Relaxed structures from a DFT study of the reaction SiHCl3* → SiHCl2* + Cl* on Ni/Si-terminated NiSi(111) precovered with 1.9 Me-amd per nm²

They can include metastable forms and reference structures, such as a clean host or a free molecule. Learned potentials proposed many of the starting structures, and made any amorphous part.

A slab (C12H27N6Ni56Si64), relaxed in rev-vdW-DF2 with the first 68 atoms held:
165
Lattice="12.7812 0 0 -2.3901 12.0786 0 0 0 25" pbc="T T F"
Si 12.391 1.375 6
Si 5.402 4.395 6
Si 11.195 7.415 6
Si 4.207 10.434 6
Ni 7.761 0.351 6.214
Ni 0.773 3.371 6.214
Ni 6.566 6.391 6.214
Ni -0.422 9.41 6.214
Si 2.795 2.331 6.349
Si 8.588 5.351 6.349
Si 1.6 8.37 6.349
Si 7.393 11.39 6.349
Si 8.068 2.721 6.425
Si 1.08 5.741 6.425
Si 6.873 8.76 6.425
Si -0.115 11.78 6.425
Ni 10.09 1.681 6.56
Ni 3.102 4.701 6.56
Ni 8.895 7.721 6.56
Ni 1.907 10.74 6.56
Si 5.46 0.657 6.774
Si 11.253 3.677 6.774
Si 4.265 6.697 6.774
Si 10.058 9.716 6.774
Ni 4.741 2.824 7.511
Ni 10.534 5.844 7.511
Ni 3.546 8.863 7.511
Ni 9.339 11.883 7.511
Ni 1.213 1.257 7.78
Ni 7.007 4.277 7.78
Ni 0.018 7.296 7.78
Ni 5.811 10.316 7.78
Si 7.483 0.404 8.517
Si 0.494 3.424 8.517
Si 6.288 6.443 8.517
Si -0.701 9.463 8.517
Ni 8.646 2.4 8.731
Ni 1.658 5.42 8.731
Ni 7.451 8.439 8.731
Ni 0.463 11.459 8.731
Si 10.668 1.36 8.866
Si 3.16 1.75 8.942
Si 3.68 4.379 8.866
Si 8.953 4.77 8.942
Si 9.473 7.399 8.866
Si 1.965 7.789 8.942
Si 2.485 10.419 8.866
Si 7.758 10.809 8.942
Ni 5.182 0.71 9.077
Ni 10.975 3.73 9.077
Ni 3.987 6.749 9.077
Ni 9.78 9.769 9.077
Si 6.345 2.706 9.291
Si -0.643 5.725 9.291
Si 5.15 8.745 9.291
Si -1.838 11.765 9.291
Ni -0.167 1.853 10.028
Ni 5.627 4.873 10.028
Ni -1.362 7.892 10.028
Ni 4.432 10.912 10.028
Ni 9.087 0.286 10.296
Ni 2.099 3.305 10.296
Ni 7.892 6.325 10.296
Ni 0.903 9.345 10.296
Si 8.368 2.453 11.033
Si 1.38 5.472 11.033
Si 7.173 8.492 11.033
Si 0.185 11.512 11.033
Ni 3.747 1.45 11.226
Ni 8.316 10.48 11.235
Ni 9.53 4.47 11.257
Ni 2.5 7.478 11.251
Si 5.769 0.39 11.398
Si 11.528 3.383 11.407
Si 4.502 6.402 11.418
Si 10.344 9.434 11.405
Si 11.012 0.774 11.496
Si 4.021 3.827 11.501
Ni -0.972 5.743 11.509
Si 9.826 6.839 11.459
Ni 4.828 8.771 11.518
Si 2.837 9.849 11.453
Ni 6.048 2.764 11.611
Ni -2.117 11.797 11.608
Si 1.469 1.697 11.697
Si 7.261 4.715 11.716
Si 6.022 10.791 11.803
Si 0.214 7.754 11.877
Ni 7.708 0.897 12.54
Ni 0.638 3.93 12.64
Ni 6.416 6.917 12.611
Ni -0.496 9.943 12.606
Ni 8.704 8.341 12.848
Ni 1.783 11.421 12.813
Ni 10.002 2.358 12.925
Ni 2.975 5.376 12.961
Si 3.378 1.352 13.598
Si 2.256 7.476 13.611
Si 8.004 10.426 13.628
Ni 11.499 0.43 13.725
Si 9.165 4.358 13.653
Si -0.428 5.622 13.731
Ni 10.229 6.445 13.71
Si 5.464 8.63 13.737
Ni 3.388 9.534 13.688
Ni 1.062 1.42 13.819
Ni 4.426 3.441 13.766
Ni 6.827 4.456 13.853
Si 10.655 8.83 13.929
Si 6.321 2.248 13.989
Ni 5.694 10.801 14.039
Si -1.829 11.299 14.032
Si 3.725 11.898 14.002
Si 11.997 2.722 14.056
Si 4.979 5.735 14.085
Si 2.168 3.469 14.229
Si 7.945 6.488 14.213
Ni -0.051 7.831 14.192
Si 1.182 9.771 14.238
Si 9.312 0.592 14.275
N 5.069 6.497 15.813
H 3.896 0.007 15.87
H 10.033 2.886 15.896
N 12.097 3.234 15.872
N 7.406 6.957 15.92
N 1.68 3.491 16.029
H 3.065 5.942 16.001
N 0.974 10.076 16.024
N 0.02 7.987 16.183
H 3.741 3.252 16.313
H 9.45 7.107 16.289
H -1.029 6.2 16.359
C 6.15 7.034 16.416
C 3.783 6.596 16.512
H 3.377 7.623 16.458
C 10.82 3.181 16.601
C 0.44 3.423 16.579
C 8.514 7.461 16.745
C 1.385 11.327 16.654
H 8.55 8.565 16.751
C 0.514 9.048 16.784
C 2.831 3.303 16.932
H 10.548 4.17 17.007
C -0.441 6.874 16.997
H 2.351 11.236 17.183
H 10.842 2.439 17.413
H 0.407 6.293 17.407
H 0.613 11.691 17.352
H 2.746 2.36 17.496
H 2.954 4.137 17.639
H 3.869 6.284 17.565
C 5.945 7.78 17.711
H 4.975 8.289 17.712
H 8.46 7.08 17.776
H -1.08 7.199 17.839
H 6.716 8.544 17.85
C 0.328 3.502 18.081
C 0.601 9.147 18.286
H -0.592 4.013 18.385
H 0.298 2.486 18.515
H 1.174 4.03 18.529
H 5.975 7.101 18.581
H 1.391 9.839 18.599
H 0.807 8.165 18.729
H -0.351 9.509 18.71
